Calculated properties

Compound, Space group, Functional, Remark, E_f [eV atom⁻¹]
Ge3SiSn2, "Imm2, No. 44", DFT-LDA, doubtful: it includes the strain energy of another functional's geometry, 0.1
InS2Sc, "R-3m, No. 166", RPA@r2SCAN, -, -1.6
Ca2RuZn3, "R-3m, No. 166", HSE06 hybrid DFT, -, -0.2
K2CdSnS4, I-4, r2SCAN meta-GGA, -, -1.0
GePd2, "I4/mmm, No. 139", GGA-PBEsol, -, -0.5
CdO6Pb2Te, "Fm-3m, No. 225", r2SCAN+rVV10, doubtful: it includes the strain energy of another functional's geometry, -1.3
calcium silicon nitride (CaSiN2), "I-42d, No. 122", r2SCAN+rVV10, -, -1.5
ordered HgSe0.5S0.5, "P1, No. 1", MACE-MPA-0+D3(BJ) (machine-learned potential), -, -0.2
PdAgZn, I4mm, HSE06 hybrid DFT, doubtful: it relaxed to a cell whose proportions differ from the given one's by over 8%, -0.4
BaPdY3, "Pm-3m, No. 221", HSE06 hybrid DFT, doubtful: it includes the strain energy of another functional's geometry, -0.3
NiPtTe10, "C2/m, No. 12", DFT-LDA, -, -0.1
CuZn2AlTe4, I-42m, rVV10, -, -0.4